Task: estimate the HSE06 ΔSCF on r²SCAN+rVV10 geometries result for a surface Al atom (bonded to 3 O, and to F of the adsorbate; 0.3 Å above the adsorbate-free surface's top heavy atom) beside reacted WF6 (split into F4W (on Al and O) and 2 × F (on Al)) on clean α-Al2O3(0001) (coverage = 0.73/nm2) (remark: its lab check passed, but had no case like this; other products may be lower).
Answer: XPS chemical shift of Al 2p3/2 from the substrate component 0.60 eV